an isolated neutral C–Ni atom pair (lowest electronic state found, unrestricted calculation) was studied in scalar-relativistic r²SCAN, where its net number of unpaired spins (0.35 Å apart) equals 2, its net number of unpaired spins (0.4 Å apart) equals 2, its net number of unpaired spins (0.45 Å apart) equals 2, its net number of unpaired spins (0.6 Å apart) equals 2, its net number of unpaired spins (0.7 Å apart) equals 2 and its net number of unpaired spins (0.8 Å apart) equals 2. gaseous Ti(OMe) (name: methoxotitanium) was studied in ωB97M-V without VV10//ωB97X-D3(BJ) (remark: a ground state's spin is unsure), where its dipole moment equals 0.80 D.